DFT results

YZnPO [#129] by r2SCAN meta-GGA → electron occupation of the 4d subshell per yttrium atom 1.4, DOS-weighted average of E − E_VBM over occupied Y 4d states -4.33 eV, electron occupation of the 3d subshell per zinc atom 10, DOS-weighted average of E − E_VBM over occupied Zn 3d states -7.40 eV, electron occupation of the 3p subshell per phosphorus atom 4.5, DOS-weighted average of E − E_VBM over occupied P 3p states -2.69 eV